Computed values

- ScAl3O6 (Cm), +2.4% equibiaxial strain in (100): GGA-PBEsol m_e* 0.81 m₀
- AgBiCl4, sheet, on the lattice of NaBiCl4: r²SCAN E_vac − E_VBM 6.5 eV
- rock-salt ZrN (Fm-3m), +3% biaxial strain in the (001) plane, other dimensions held: GGA-PBE wavenumber of the lowest-lying optical phonon at the Brillouin zone centre (negative if imaginary) 397.7 cm^-1
- GeSiO4 (I-4): rigid-ion Morse (force field) (remark: doubtful) volume 19 Å³/atom
- Nb6PbGe (P-6m2): LDA calculated energy gap 0.0 eV
- TaBiV2O10 (P4): GGA-PBE (remark: doubtful: it includes the strain energy of another functional's geometry) formation energy from the elements -2.0 eV/atom
- InGaAlP3 (P3m1), under +4.5% shear between [0001] and [11-20]: GGA-PBE calculated energy gap 0.9 eV
- TaN (P63mc): PET-MAD-S 1.6 (machine-learned potential) K_0 270 GPa [lab value: TaN (phase not stated): bulk modulus 288 GPa]
- Fe5Co3PtNi (Amm2), +2% equibiaxial strain in (001), other strain components zero: GGA-PBE average DOS within approximately ±0.2 eV of the Fermi level 0.936 states/eV per atom, spin polarisation near the Fermi level -63.29 %, highest spin moment of any atom 2.810 μB
- LiMgPdHg (F-43m): GGA-PBE (remark: without LO-TO splitting) highest-frequency Γ mode without LO–TO splitting 329 cm^-1
- MgSnO2 (Pm), pressurized to 7.5 GPa: PBE+D3(BJ) (remark: doubtful) hole conductivity effective mass (directional harmonic mean) 2.633 m₀
- YSc2AlN4 (Cm), -1.5% biaxial strain in the (100) plane: LDA (remark: doubtful: the gap is so narrow that the bands may be inverted) hole conductivity effective mass (directional harmonic mean) 0.526 m₀
- scandium tantalate (P-4m2): HSEsol calculated min. direct gap 4.292 eV
- MoSeTe (R3m), +2.4% equibiaxial strain in (0001), other strain components zero: HSE06@PBE calculated energy gap 0.9 eV
- La2ScInO6 (P2_1/c), under +3.38% shear between [010] and [001]: MACE-MPA-0+D3(BJ) (machine-learned potential) ΔE vs. the undeformed cell 3.457 meV/atom, τ 2.385 GPa
- Mn3Fe3SnGe (P-6m2), pressurized to 2.5 GPa: GGA-PBEsol average DOS within approximately ±0.2 eV of the Fermi level 0.809 states/eV per atom, spin polarisation near the Fermi level 22.95 %, highest spin moment of any atom 1.733 μB